1. Co₂Mo₅N₈ (space group #13): r2SCAN net magnetic moment μ 0.0 μB/atom
2. Zr6Mn7 (space group C2/m): r2SCAN (remark: the magnetic order is undecided) net magnetic moment μ 0.5 μB/atom
3. CuSiO3 (space group Pmma): r2SCAN density 3.98 g/cm³, energy above the convex hull of competing phases 56 meV/atom, E_coh 5.48 eV atom⁻¹
4. Th₂HfTaSb₂ (space group #71): r2SCAN shear modulus 42.8 GPa, Young's modulus 114 GPa
5. Co₇Pt (space group #225): r2SCAN volume 12 Å³/atom
6. Fe4S3 (space group P21/m): r2SCAN+rVV10 volume 16 Å³/atom
7. Co₂O(AsO₄) (space group #15): r2SCAN bulk modulus B_0 126 GPa
8. Y₉Sb₇O₂₄ (space group #160): diffusion Monte Carlo on cohesion (with LDA's fixed nodes) E_coh (DMC) 5.90 eV atom⁻¹